DFT results

Within r2SCAN+rVV10, against HSE06's band edges, interstitial Be (Be_i) in AgGaTeSe (space group I2_12_12_1) is found to have a donor depth below E_c of 0.41 eV and a depth of the defect's deepest level from the nearer band edge of 0.41 eV.
Interstitial F in InAlN2 (space group Pmc21) was studied in r2SCAN, against HSE06's band edges, where its donor depth below E_c equals 1.75 eV, its acceptor charge transition level referenced to the VBM equals 0.84 eV and its depth of the defect's deepest level from the nearer band edge equals 0.84 eV.
Co incorporated on the Si sublattice (CoSi) in Ba3SiS5 (space group Pnma) was studied in r2SCAN+rVV10, against HSE06's band edges, where its donor depth below E_c equals 3.15 eV, its acceptor charge transition level referenced to the VBM equals 0.94 eV and its depth of the defect's deepest level from the nearer band edge equals 1.71 eV.
Fe incorporated on the Al sublattice (FeAl) in BaAlBO4 (space group Cm) was studied in r2SCAN, against HSE06's band edges, where its donor depth below E_c equals 5.05 eV, its acceptor charge transition level referenced to the VBM equals 4.21 eV and its depth of the defect's deepest level from the nearer band edge equals 1.85 eV.
Within r2SCAN, against HSE06's band edges, interstitial N (N_i) in ilmenite-type ZnTiO3 is found to have a donor depth below E_c of 2.75 eV, an acceptor charge transition level referenced to the VBM of 2.41 eV and a depth of the defect's deepest level from the nearer band edge of 2.36 eV.
Interstitial Al (Al_i) in Cu4Sn7S16 (space group R3m) was studied in a hydrogen-like model (on r2SCAN's band mass) (remark: a hydrogen-like estimate), where its donor depth below E_c equals 0.01 eV.
Interstitial Au (Au_i) in SrSiN2 (space group P2_1/c) was studied in r2SCAN, against HSE06's band edges, where its donor depth below E_c equals 1.32 eV and its depth of the defect's deepest level from the nearer band edge equals 1.32 eV.
Within r2SCAN, against HSE06's band edges, interstitial Br (Br_i) in SnGeO4 (space group Cmmm) is found to have a donor depth below E_c of 0.42 eV, an acceptor charge transition level referenced to the VBM of 2.57 eV and a depth of the defect's deepest level from the nearer band edge of 1.42 eV.